Calculated properties

gaseous InMe2Cl, name: chlorodimethylindium
functional: ωB97M-V//ωB97X-D3(BJ)
In 5p share of the extra electron's orbital in the relaxed anion: 41 %
In 5s share of the extra electron's orbital in the relaxed anion: 25 %
C 2p share of the extra electron's orbital in the relaxed anion: 12 %
Cl 3p share of the extra electron's orbital in the relaxed anion: 5 %
H 1s share of the extra electron's orbital in the relaxed anion: 4 %
share of the extra electron's orbital in the relaxed anion that lies outside the free atoms' occupied shells: 9 %

gaseous InMe(AsH3), name: (arsine)(methyl)indium
functional: ωB97M-V//ωB97X-D3(BJ)
remark: more diffuse functions might bind the anion more
In 5p share of the extra electron's orbital in the relaxed anion: 84 %
H 1s share of the extra electron's orbital in the relaxed anion: 8 %
As 4p share of the extra electron's orbital in the relaxed anion: 5 %
root-mean-square radius of the extra electron's orbital in the relaxed anion: 2.9 Å

gaseous InMe2(nPr), name: dimethyl(propyl)indium
functional: ωB97M-V//ωB97X-D3(BJ)
In 5p share of the extra electron's orbital in the relaxed anion: 57 %
In 5s share of the extra electron's orbital in the relaxed anion: 17 %
C 2p share of the extra electron's orbital in the relaxed anion: 10 %
H 1s share of the extra electron's orbital in the relaxed anion: 5 %
share of the extra electron's orbital in the relaxed anion that lies outside the free atoms' occupied shells: 7 %
root-mean-square radius of the extra electron's orbital in the relaxed anion: 2.4 Å

gaseous InHF, name: fluorohydridoindium
functional: ωB97M-V//ωB97X-D3(BJ)
In 5p share of the extra electron's orbital in the relaxed anion: 38 %
In 5s share of the extra electron's orbital in the relaxed anion: 30 %
H 1s share of the extra electron's orbital in the relaxed anion: 23 %
F 2p share of the extra electron's orbital in the relaxed anion: 5 %
root-mean-square radius of the extra electron's orbital in the relaxed anion: 2.1 Å

gaseous InMe2(NHMe), name: dimethyl(methylamido)indium
functional: ωB97M-V//ωB97X-D3(BJ)
In 5p share of the extra electron's orbital in the relaxed anion: 43 %
In 5s share of the extra electron's orbital in the relaxed anion: 20 %
C 2p share of the extra electron's orbital in the relaxed anion: 8 %
N 2p share of the extra electron's orbital in the relaxed anion: 8 %
H 1s share of the extra electron's orbital in the relaxed anion: 5 %
share of the extra electron's orbital in the relaxed anion that lies outside the free atoms' occupied shells: 11 %

gaseous InMe2F, name: fluorodimethylindium
functional: ωB97M-V//ωB97X-D3(BJ)
In 5p share of the extra electron's orbital in the relaxed anion: 42 %
In 5s share of the extra electron's orbital in the relaxed anion: 25 %
C 2p share of the extra electron's orbital in the relaxed anion: 12 %
H 1s share of the extra electron's orbital in the relaxed anion: 4 %
share of the extra electron's orbital in the relaxed anion that lies outside the free atoms' occupied shells: 10 %
root-mean-square radius of the extra electron's orbital in the relaxed anion: 2.2 Å

gaseous In(O2CH), name: (formato)indium
functional: ωB97M-V//ωB97X-D3(BJ)
In 5p share of the extra electron's orbital in the relaxed anion: 98 %
root-mean-square radius of the extra electron's orbital in the relaxed anion: 2.7 Å

gaseous InMe2, name: dimethylindium
functional: ωB97M-V//ωB97X-D3(BJ)
In 5p share of the extra electron's orbital in the relaxed anion: 33 %
In 5s share of the extra electron's orbital in the relaxed anion: 32 %
C 2p share of the extra electron's orbital in the relaxed anion: 19 %
H 1s share of the extra electron's orbital in the relaxed anion: 4 %
C 2s share of the extra electron's orbital in the relaxed anion: 4 %
share of the extra electron's orbital in the relaxed anion that lies outside the free atoms' occupied shells: 7 %

gaseous InMe2(OH), name: hydroxodimethylindium
functional: ωB97M-V//ωB97X-D3(BJ)
In 5p share of the extra electron's orbital in the relaxed anion: 41 %
In 5s share of the extra electron's orbital in the relaxed anion: 23 %
C 2p share of the extra electron's orbital in the relaxed anion: 10 %
O 2p share of the extra electron's orbital in the relaxed anion: 6 %
H 1s share of the extra electron's orbital in the relaxed anion: 5 %
share of the extra electron's orbital in the relaxed anion that lies outside the free atoms' occupied shells: 11 %

gaseous InH(OMe)2, name: hydridodimethoxoindium
functional: ωB97M-V//ωB97X-D3(BJ)
In 5p share of the extra electron's orbital in the relaxed anion: 42 %
In 5s share of the extra electron's orbital in the relaxed anion: 26 %
O 2p share of the extra electron's orbital in the relaxed anion: 14 %
H 1s share of the extra electron's orbital in the relaxed anion: 10 %
share of the extra electron's orbital in the relaxed anion that lies outside the free atoms' occupied shells: 6 %
root-mean-square radius of the extra electron's orbital in the relaxed anion: 2.0 Å

gaseous In(tBu)2, name: bis(tert-butyl)indium
functional: ωB97M-V//ωB97X-D3(BJ)
In 5p share of the extra electron's orbital in the relaxed anion: 41 %
In 5s share of the extra electron's orbital in the relaxed anion: 23 %
C 2p share of the extra electron's orbital in the relaxed anion: 22 %
H 1s share of the extra electron's orbital in the relaxed anion: 6 %
share of the extra electron's orbital in the relaxed anion that lies outside the free atoms' occupied shells: 4 %
root-mean-square radius of the extra electron's orbital in the relaxed anion: 2.4 Å

gaseous InH2(NMe3), name: dihydrido(trimethylamine)indium
functional: ωB97M-V//ωB97X-D3(BJ)
In 5p share of the extra electron's orbital in the relaxed anion: 54 %
In 5s share of the extra electron's orbital in the relaxed anion: 26 %
H 1s share of the extra electron's orbital in the relaxed anion: 17 %
root-mean-square radius of the extra electron's orbital in the relaxed anion: 2.2 Å

gaseous InHF2, name: difluorohydridoindium
functional: ωB97M-V//ωB97X-D3(BJ)
In 5p share of the extra electron's orbital in the relaxed anion: 39 %
In 5s share of the extra electron's orbital in the relaxed anion: 32 %
H 1s share of the extra electron's orbital in the relaxed anion: 12 %
F 2p share of the extra electron's orbital in the relaxed anion: 10 %
share of the extra electron's orbital in the relaxed anion that lies outside the free atoms' occupied shells: 7 %
root-mean-square radius of the extra electron's orbital in the relaxed anion: 1.9 Å

gaseous InH2(NHMe), name: dihydrido(methylamido)indium
functional: ωB97M-V//ωB97X-D3(BJ)
In 5p share of the extra electron's orbital in the relaxed anion: 59 %
In 5s share of the extra electron's orbital in the relaxed anion: 16 %
N 2p share of the extra electron's orbital in the relaxed anion: 10 %
H 1s share of the extra electron's orbital in the relaxed anion: 9 %
share of the extra electron's orbital in the relaxed anion that lies outside the free atoms' occupied shells: 6 %
root-mean-square radius of the extra electron's orbital in the relaxed anion: 2.3 Å

gaseous In(SiH3)3, name: tris(silyl)indium
functional: ωB97M-V//ωB97X-D3(BJ)
In 5p share of the extra electron's orbital in the relaxed anion: 61 %
In 5s share of the extra electron's orbital in the relaxed anion: 11 %
H 1s share of the extra electron's orbital in the relaxed anion: 10 %
Si 3p share of the extra electron's orbital in the relaxed anion: 7 %
share of the extra electron's orbital in the relaxed anion that lies outside the free atoms' occupied shells: 9 %
root-mean-square radius of the extra electron's orbital in the relaxed anion: 2.3 Å

gaseous InEt2(hmds), name: (bis(trimethylsilyl)amido)diethylindium (INCA-1)
functional: ωB97M-V//ωB97X-D3(BJ)
In 5p share of the extra electron's orbital in the relaxed anion: 50 %
In 5s share of the extra electron's orbital in the relaxed anion: 19 %
C 2p share of the extra electron's orbital in the relaxed anion: 12 %
H 1s share of the extra electron's orbital in the relaxed anion: 4 %
share of the extra electron's orbital in the relaxed anion that lies outside the free atoms' occupied shells: 6 %
root-mean-square radius of the extra electron's orbital in the relaxed anion: 2.2 Å

gaseous In(NHMe)3, name: tris(methylamido)indium
functional: ωB97M-V//ωB97X-D3(BJ)
In 5p share of the extra electron's orbital in the relaxed anion: 32 %
N 2p share of the extra electron's orbital in the relaxed anion: 27 %
In 5s share of the extra electron's orbital in the relaxed anion: 25 %
share of the extra electron's orbital in the relaxed anion that lies outside the free atoms' occupied shells: 8 %
root-mean-square radius of the extra electron's orbital in the relaxed anion: 2.4 Å

gaseous InEt3, name: triethylindium
functional: ωB97M-V//ωB97X-D3(BJ)
In 5p share of the extra electron's orbital in the relaxed anion: 57 %
In 5s share of the extra electron's orbital in the relaxed anion: 17 %
C 2p share of the extra electron's orbital in the relaxed anion: 11 %
H 1s share of the extra electron's orbital in the relaxed anion: 5 %
share of the extra electron's orbital in the relaxed anion that lies outside the free atoms' occupied shells: 7 %
root-mean-square radius of the extra electron's orbital in the relaxed anion: 2.3 Å